[rev-vdW-DF2] single Fe adatom on H-terminated Si(111) (one H per surface Si atom), surface reactions not excluded (remark: the same calculation in r2SCAN+rVV10 missed its lab check; an atom lies within the surface; it reacts with the surface, and a lower structure may well be missing): E_b = E_slab + E_atom − E_slab+atom = 3.33 eV
[HSE06+D3(BJ)//r²SCAN+rVV10] a single Re adatom on monolayer 1T-PtSe2, unreacted with the surface (remark: the same calculation in r2SCAN+rVV10 missed its lab check; rests on an intact structure that is metastable against reacting with the surface): E_b = E_slab + E_atom − E_slab+atom = 1.80 eV